Computed values

harmonic transition-state theory on optB88-vdW//rev-vdW-DF2 run on surface reaction Rh(CF3C(O)CC(CF3)O)(CO)2* = Rh(CO)2* + CF3C(O)CC(CF3)O* at Rh(111) (remark: the same calculation in rev-vdW-DF2 missed its lab check on barriers; the barrier may be far too high, as the path may not begin at the reactant's lowest pose) finished: log10 of the forward rate constant in s⁻¹ (200 °C) = 6.4, log10 of the forward rate constant in s⁻¹ (300 °C) = 7.7, log10 of the forward rate constant in s⁻¹ (400 °C) = 8.6, log10 of the backward rate constant in s⁻¹ (300 °C, per site at unit coverages) = 8.1
harmonic transition-state theory on RPBE//rev-vdW-DF2 run on decomposition of chemisorbed or physisorbed CH3NC(CH3)NCH2 to surface-bound CH3NC(CH3)NCH and H on Al/Rh-terminated RhAl(110) finished: log10 of the forward rate constant in s⁻¹ (200 °C) = 6.8, log10 of the forward rate constant in s⁻¹ (300 °C) = 7.9, log10 of the forward rate constant in s⁻¹ (400 °C) = 8.8, log10 of the backward rate constant in s⁻¹ (300 °C, per site at unit coverages) = 7.6, log10 of the reaction probability per collision from the gas (300 °C) = -1.9